compound	symmetry	functional	a [Å]	unit-cell parameter c [Å]	mass density [g cm⁻³]	average nearest-neighbor distance [Å]	shortest center-to-vertex distance in the Bi coordination polyhedron [Å]	first-shell Bi bond distance (max.) [Å]
Na<sub>2</sub>BiSbO<sub>6</sub>	R3	DFT-r2SCAN	5.458	15.82	5.771	2.078	2.100	2.144